* In4GaP3Sb2 (space group R3m), at 8 GPa: r2SCAN cell volume per atom 25 Å3/atom
* monoclinic Cd₄Mg₂Se₃STe₂ (space group C2): PBEsol cell volume per atom 29 Å3/atom
* hexagonal SrPd₃Au₂ (space group P6/mmm): MS-B86bl cell volume per atom 20 Å3/atom
* monoclinic MgB₂SeS₃ (space group Cm): r2SCAN cell volume per atom 18 Å3/atom
* orthorhombic La₂Ag₃AuSi₄ (space group C222), external pressure of 3 GPa: HSE12 cell volume per atom 19 Å3/atom
* Zr4RuCu (space group Cmmm), +1% biaxial strain in the (100) plane: AM05 cell volume per atom 19 Å3/atom
* trigonal beryllium telluride (BeTe) (space group P3̄m1): optB86b-vdW cell volume per atom 23 Å3/atom
* rhombohedral Al₂RuGa₃ (space group R3̄m): PET-OMat-S (machine-learned potential) cell volume per atom 16 Å3/atom
* orthorhombic Sn₂GeSi (space group Pmm2): rMS-RPBEl cell volume per atom 28 Å3/atom
* VMnIn (space group I4mm): HSE06 cell volume per atom 14 Å3/atom
* tetragonal tantalum(IV) fluoride (TaF₄) (space group I4/mmm): r2SCAN+rVV10+SOC cell volume per atom 13 Å3/atom
* monoclinic Zn₃Pt₆CoNi₂ (space group C2/m): GAM cell volume per atom 14 Å3/atom